DFT results

[harmonic transition-state theory on r²SCAN+rVV10//rev-vdW-DF2] N2O* → NO* + N* on Mo(110) precovered with 10.7 O/nm², 1.12 nm² cell (remark: the same calculation in rev-vdW-DF2 missed its lab check on clean surfaces' barriers; the layer has a lower arrangement that the search missed; the barrier may be far too high, as the path may not begin at the reactant's lowest pose; the layer rearranges into a higher form than its reference, and a lower one may exist; the barrier may be far too high, as the top wasn't joined to the reactant; no saddle, as the path falls straight to the products): log10 γ (reaction probability per gas-phase collision with the surface, no blocking by the layer, 300 °C) = 0.0
[harmonic transition-state theory on optB88-vdW//rev-vdW-DF2] O2* dissociation to 2 O* on Ru(10-15) + 1.2 dmpd/nm², 1.69 nm² cell, dmpd: 2,4-dimethylpentadienyl (remark: the same calculation in rev-vdW-DF2 missed its lab check on clean surfaces' barriers; any barrier to entering the layer is left out): log10 γ (reaction probability per gas-phase collision with the surface, no blocking by the layer, 300 °C) = 0.0